First-principles data

Formula  Case  Theory  Remark  Molybdenum 3d5/2 electron binding energy below the Fermi level after calibration against a single experimental peak [eV]  EB(Mo 3d5/2) − EB(substrate Mo 3d5/2) [eV]
bare (110)-oriented molybdenum surface  surface Mo atom (bonded to 10 Mo, and to S of the adsorbate; level with the adsorbate-free surface's top heavy atom) beside intact adsorbed thiophene, coverage 0.89 per nm²  RPBE ΔSCF on r2SCAN+rVV10 geometries  its lab check passed, but had no case like this; at best metastable, as a reacted form is lower  227.71  -0.18